{"formula": "Ca2BiTaO6", "sg": "P4/mmm, no. 123", "xc": "SevenNet-0 (machine-learned potential)", "remark": "without LO-TO splitting", "top optical phonon [cm-1]": 768}
{"formula": "ordered W0.5Mo0.5N", "sg": "P3m1, no. 156", "xc": "revPBE", "remark": "without LO-TO splitting", "top optical phonon [cm-1]": 706}
{"formula": "TaVCrC", "sg": "P-3m1, no. 164", "xc": "PET-OMat-S (machine-learned potential)", "remark": "without LO-TO splitting", "top optical phonon [cm-1]": 653}
{"formula": "TaVTe2", "sg": "R-3m, no. 166", "xc": "SevenNet-l3i5 (machine-learned potential)", "remark": "doubtful: it relaxed to a cell whose proportions differ from the given one's by over 8%; without LO-TO splitting", "top optical phonon [cm-1]": 161}